Crystal	Symmetry	Theory	Remark	net magnetic moment μ [μ_B/atom]
Lu2YAl3	P-3m1, No. 164	r2SCAN	-	0.00
Na2SnTeO6	R3, No. 146	PBE	-	0.00
monoclinic AgO	-	PBE	-	0.00
MoN2	P63/mmc, No. 194	r2SCAN	-	0.00
K2CuCl2F2	I4/mmm, No. 139	r2SCAN	the magnetic order is undecided	0.14
Y2Cu6Be11	R-3m	PBE	-	0.00
ZnTa2N3	Cm, No. 8	r2SCAN	-	0.00
CaRu2SiAs	P4/mmm, No. 123	r²SCAN+rVV10	-	0.00
mullite-type Bi2Al4O9	-	r2SCAN	-	0.00
Gd3FeO6	Cmc21, No. 36	r²SCAN+U	the magnetic order is undecided	0.20
TlSe-type In0.5Ga0.5Te	-	rev-vdW-DF2	-	0.00
Pr3Ru3I	R-3m, No. 166	r2SCAN	4f moments left out; the magnetic order is undecided	0.34
Ni5Rh4Pt	I41/a, No. 88	r2SCAN	-	0.85
Ca2ThS3	P-3m1, No. 164	r²SCAN+rVV10	-	0.00
NiMn2GeO6	R3, No. 146	r²SCAN+U	-	0.60
BaAg2PbS4	I222	r2SCAN	-	0.00
ScPtBi	F-43m	r2SCAN	-	0.00
Na3Pd3Hg2	I-42d	r2SCAN	-	0.00
Bi2UO6	P-3m1	r²SCAN+rVV10	-	0.00
Ni2VReO6	R3, No. 146	r2SCAN	-	0.00
HfSeS	P21/m	r²SCAN+rVV10	-	0.00
NaBaInP2	Cmc21	PBE	-	0.00
MnNiSn	F-43m, No. 216	r2SCAN	-	1.24
MnPtBe2	Fm-3m, No. 225	r2SCAN	-	0.87
SiH	P-3m1, No. 164	PBE	-	0.00
YWN3	P212121, No. 19	r2SCAN	-	0.00
NaV3O8	P2/c, No. 13	r²SCAN+U	-	0.00
LiFeO2	I-42d, No. 122	r2SCAN	-	0.00
NaLiCu2S2	P-42m	HSE06	-	0.00
BiIrS	P213, No. 198	r²SCAN+D3	-	0.00
ordered Sr0.75Ca0.25O	Cmmm, No. 65	r²SCAN+rVV10	-	0.00
MgHfS3	R-3, No. 148	r²SCAN+D3	-	0.00